DFT results

crystal, system, functional, remark, q_Bader of the reacting Cu atom at the transition state [e], q_Bader of the reacting Ru atom at the transition state [e], q_Bader of the reacting C atom at the transition state [e]
pristine Cu(111), "reaction Ru(tmm)(CO)3 → Ru(tmm)(CO)2* + CO* (Ru(tmm)(CO)3 = tricarbonyl(trimethylenemethane)ruthenium) at a full inhibitor layer of 2,2,6,6-tetramethyl-3,5-heptanedione (enol) (bound by Hthd → C11H19O2* + ½ H2; 1.3 per nm²), less one molecule per cell,, 1.48 nm² surface unit cell", r2SCAN+rVV10, "an unconfirmed saddle; the inhibitors move aside, over an unknown barrier", 0.13, 0.61, 0.75